Calculated properties

With HSE06 hybrid DFT, we obtain for Mg3CdO4 in Pmmm a lattice parameter a of 3.059 Å, a unit-cell edge length b of 4.376 Å, a c-axis lattice parameter of 6.199 Å, a density of 4.990 g/cc and a mean nearest-neighbour distance of 2.121 Å.

With HSE06 hybrid DFT, we obtain for rhombohedral YC in #166 (lattice fixed to that of YB) a calculated band-gap energy of 0.00 eV.

With WC, we obtain for LaSH in P-6m2 a calculated minimum direct energy gap of 2.291 eV.

Calculations on tetragonal ZnPt2Au in #119 ((001) in-plane biaxial strain of -2%) with MACE-MPA-0 (machine-learned potential) (remark: without LO-TO splitting) yield an ω_max(Γ) of 157 cm⁻¹.